Calculated properties

## tetragonal Ti$_2$Pt$_2$InBi in No. 122
HISS results
theoretical E$_g$ (direct): 1.185 eV

## monoclinic CuBSSe(010) in No. 9, 10.8 Å slab
r2SCAN+SOC results
theoretical E$_g$ (direct): 1.496 eV